Simulation summary

At the HSE06 level, a neutral lanthanum vacancy defect (Vac_La) in TaZrLaN3 (P2_1/m) (24-atom cell) shows a density of states within about 0.4 eV of the Fermi level of 0.250 states/eV per atom.

According to r²SCAN, RbVSe2 (Fddd) has a density of states within about 0.4 eV of the Fermi level of 0.585 states/eV per atom, a spin polarisation near the Fermi level of 38.54 % and a largest spin moment on one atom of 1.556 μB.

According to r2SCAN+SOC, Mg4Ca8Sr (C2/m) has a density of states within about 0.4 eV of the Fermi level of 0.931 states/eV per atom.

At the PBEsol level, a cesium-on-rubidium substitution (Cs_Rb) in NiKRb2F6 (Fm-3m) (1 in 8) shows a density of states within about 0.4 eV of the Fermi level of 0.282 states/eV per atom, a spin polarisation near the Fermi level of 96.20 %, a net spin moment of the cell of 4 μB and a largest spin moment on one atom of 0.789 μB.

At the r²SCAN level, a neutral palladium-on-aluminum antisite (Pd_Al) in AlPd6Fe (P4/mmm) (32-atom cell) shows a density of states within about 0.4 eV of the Fermi level of 0.755 states/eV per atom, a spin polarisation near the Fermi level of -22.75 %, a net spin moment of the cell of 18.27 μB and a largest spin moment on one atom of 3.566 μB.

According to r2SCAN+SOC, a palladium-on-tantalum substitution (Pd_Ta) in L12 Rh3Ta (Pm-3m) (1 in 8) has a density of states within about 0.4 eV of the Fermi level of 0.762 states/eV per atom.

According to HISS, a neutral antimony vacancy defect (Vac_Sb) (4-fold site) in PdCeSb2 (P4/nmm) (32-atom cell) has a density of states within about 0.4 eV of the Fermi level of 0.657 states/eV per atom.

At the PBEsol level, Au3In3Sn (R-3) shows a density of states within about 0.4 eV of the Fermi level of 0.391 states/eV per atom.

At the HSE06 level, Ru2ScP2 (I4/mmm) shows a density of states within about 0.4 eV of the Fermi level of 0.269 states/eV per atom.

According to HSE06, LaPtGa2Al4 (P4/mmm) has a density of states within about 0.4 eV of the Fermi level of 0.174 states/eV per atom.

According to HSE06, a neutral tin vacancy defect (Vac_Sn) (site 2 of 2) in GeSiCSn (Pm) (32-atom cell) (remark: doubtful: the run may have ended in a false, metastable or unconverged electronic or spin state) has a density of states within about 0.4 eV of the Fermi level of 0.192 states/eV per atom.

According to r²SCAN, In2PtMg6 (P31m) has a density of states within about 0.4 eV of the Fermi level of 0.339 states/eV per atom.

At the MS-PBEl level, PdNiTiSiGe (Imm2) shows a density of states within about 0.4 eV of the Fermi level of 0.590 states/eV per atom.

According to r2SCAN+SOC, a lanthanum-on-calcium substitution (La_Ca) in Co3CaB2 (P6/mmm) (1 in 6) has a density of states within about 0.4 eV of the Fermi level of 0.400 states/eV per atom.

According to r²SCAN, a manganese-on-antimony substitution (Mn_Sb) in YLaSbTe (R3m) (1 in 7) has a density of states within about 0.4 eV of the Fermi level of 0.477 states/eV per atom.

At the LDA level, Sc2ZrS (C2/m) shows a density of states within about 0.4 eV of the Fermi level of 1.097 states/eV per atom.

At the r²SCAN level, Al4RhIr2 (P2/m) shows a density of states within about 0.4 eV of the Fermi level of 0.373 states/eV per atom and an energy of mixing from Ir3Al4 and Rh3Al4 in the R-3m structure of 8.375 meV/atom.

At the HSE06 level, Al2AsSb (R-3m) shows a density of states within about 0.4 eV of the Fermi level of 0.314 states/eV per atom.

According to r2SCAN+rVV10, Pb substituting for In (site 2 of 8) in In8N5As3 (P3m1) (1 in 24) has a density of states within about 0.4 eV of the Fermi level of 0.131 states/eV per atom.

According to HISS, a tantalum-on-niobium substitution (Ta_Nb) in RhIr2Nb (P4/mmm) (25% Ta) (remark: doubtful: the k-mesh, or the interpolation on it, may be too coarse) has a density of states within about 0.4 eV of the Fermi level of 0.231 states/eV per atom.

According to r2SCAN+D3(BJ)-ATM, a neutral selenium vacancy defect (Vac_Se) (site 1 of 3) in Sc6BSe5 (C2/m) (36-atom cell) has a density of states within about 0.4 eV of the Fermi level of 0.442 states/eV per atom.

According to PBEsol, a neutral H interstitial in YbCuPbSe3 (Cmcm) (36-atom cell) has a density of states within about 0.4 eV of the Fermi level of 2.281 states/eV per atom.

According to AM05, a molybdenum-on-titanium substitution (Mo_Ti) (site 2 of 3) in Al2WTi3C2 (P3m1) (1 in 12) has a density of states within about 0.4 eV of the Fermi level of 0.425 states/eV per atom.

At the r²SCAN level, a neutral O vacancy (next to 1 Nb) in VNbMo2O10 (P4mm) (28-atom cell) shows a density of states within about 0.4 eV of the Fermi level of 0.279 states/eV per atom, a spin polarisation near the Fermi level of 11.51 %, a net spin moment of the cell of 4.124 μB and a largest spin moment on one atom of 0.674 μB.